Calculated properties

## Sc4In4N (P4/mmm)
r2SCAN results
energy of formation: -0.9 eV/atom

## Ga2Al3SeI8Br (P1)
r2SCAN results
energy of formation: -0.7 eV/atom

## Al2GeTe (I-42d)
r²SCANh results
energy of formation: -0.3 eV/atom

## SiS2F12 (R-3m)
HSE06+D3 results
energy of formation: -2.2 eV/atom

## Mg6NbO8 (P2/c)
r2SCAN results
energy of formation: -2.9 eV/atom

## Mn2Fe3Ge3 (Cmcm)
r2SCAN results
energy of formation: 0.0 eV/atom

## chalcopyrite BeSiAs2
r²SCAN+rVV10 results
energy of formation: -0.3 eV/atom

## Ba3Ta6Si4O26 (P-62m)
r2SCAN results
energy of formation: -3.2 eV/atom

## MgAl2GeN4 (I-42m)
r2SCAN results
energy of formation: -1.1 eV/atom

## V2O5 (P4/nmm)
r2SCAN results
energy of formation: -2.4 eV/atom
experimental value: V2O5 (orthorhombic, Pmmn): formation enthalpy = -1551 kJ/mol (298 K)

## BaCaSi (Pnma)
r2SCAN results
energy of formation: -0.5 eV/atom

## Sc3ZnO (Pm-3m)
r2SCAN results
energy of formation: -1.5 eV/atom

## Sc2O3 (R-3c)
HSE06 results
energy of formation: -3.7 eV/atom
experimental value: Sc2O3 (Ia-3): formation enthalpy = -455.4 kcal/mol (298 K)

## SiP (P-3c1)
r²SCAN+rVV10 results
energy of formation: -0.2 eV/atom
experimental value: SiP (Cmc21): formation enthalpy = -62 kJ/mol (298 K, relative to white phosphorus)

## Li4CuAgSb2 (P-4m2)
r2SCAN results
energy of formation: -0.5 eV/atom

## KLa3Se4 (R-3m)
r²SCAN+rVV10 results
energy of formation: -2.2 eV/atom